Computed values

Crystal, Space group, Functional, Magnetic polarization J [T], Spin polarisation P(EF) [%]
CaIn₂Y₂, P4/mbm, r2SCAN, 0.083, 1